{"formula": "gallium oxide (101)", "sg": "C2/m", "case": "β-gallia-type structure, axes b < c < a, β = 104°, 16.4 Å slab, relaxed in the 1×1 cell, a corrugated cut whose sides interlock by 1.27 Å, with Ga outermost on both sides, for the Ga atom 0.63 Å below the outermost atom", "xc": "r²SCAN", "remark": "may depend on the slab's thickness; the clean faces are a reconstruction, which may need heat to form", "outward displacement from the ideal bulk position [Å]": 0.72, "displacement parallel to the surface from the ideal bulk site [Å]": 1.74, "Bader charge [e]": 1.90, "nearest Ga–O separation [Å]": 1.763}
{"formula": "cubic diamond (carbon)", "case": "substitutional zinc (Zn_C), neutral, 2 unpaired electrons", "xc": "HSE06 (partly with r2SCAN force constants) + T-matrix and Boltzmann transport", "remark": "the same calculation in r2SCAN missed its lab check; leaves out scattering by the defect's spin or reorientation; rough, as it's largely extrapolated to long waves; rough, as its spin state depends on the k-points", "k_L (300 K, defect conc. 1e21 cm⁻³) [W m⁻¹ K⁻¹]": 78.7}
{"formula": "the reaction HCOOH* → CHOH* + O* on Rh(211) precovered with 1.7 acac per nm²", "case": "1.78 nm² cell, acac: acetylacetonate", "xc": "harmonic transition-state theory on optB88-vdW//rev-vdW-DF2", "remark": "the same calculation in rev-vdW-DF2 missed its lab check on clean surfaces' barriers", "log10 of the forward rate constant in s⁻¹ at 200 °C": 1.5, "log10 of the forward rate constant in s⁻¹ at 300 °C": 3.2, "log10 of the forward rate constant in s⁻¹ at 400 °C": 4.5, "log10 of the reverse reaction rate per site in s⁻¹ at unit coverages and 300 °C": 1.8}
{"formula": "Zn2SnO4 (P4122) with In replacing 12.5% of the Zn atoms, i.e. 3.1×10²¹ In atoms per cm³", "case": "periodic array of neutral dopants, site beside 4 O, at the undoped r2SCAN lattice, site symmetry 2, no spin-orbit coupling", "xc": "LAK on r2SCAN geometries", "remark": "not checked against measurements", "calculated host E_g without dopants [eV]": 2.266}